formula & space group & method & average DOS within approximately ±0.2 eV of the Fermi level [states/eV per atom] \\
\hline
Au2 Ga3 Ir2 Si3 & Pm, monoclinic & revPBE & 0.238 \\